Simulation summary

- Ga$_5$AlSb$_6$ (P3m1): PBEsol average volume per atom 28.7 Å³ per atom
- SnAl$_2$GeO$_6$ (R3), +2.4% equibiaxial strain in (0001): WC calculated lowest direct bandgap 1.623 eV
- CoAg (P4/nmm): EAM (force field) (remark: without LO-TO splitting) highest-frequency Γ mode without LO–TO splitting 257 cm^-1
- LiSbSe2 (R-3m): PBE+D3 softest optical mode frequency at q = 0 (negative if unstable) 48.04 cm^-1
- Na3LiS4 (P-3m1), +2.4% biaxial strain in the (0001) plane: PBE calculated lowest direct bandgap 1.476 eV
- Au$_3$AgSn$_4$ (R3): r2SCAN density of states within about 0.2 eV of the Fermi energy 0.437 states/eV per atom
- PdNi3Si4 (Pm), -1% uniaxial strain along [001]: PBEsol density of states within about 0.2 eV of the Fermi energy 0.275 states/eV per atom, ΔE vs. the undeformed cell 0.566 meV/atom, longitudinal stress in uniaxial tension (+) or compression (−) -1.515 GPa
- MgPb$_2$S$_2$Se (Imm2), +1.5% equibiaxial strain in (100): MACE-MPA-0 (machine-learned potential) ΔE vs. the undeformed cell 3.391 meV/atom, half-trace of the in-plane stress tensor (compression negative) 1.404 GPa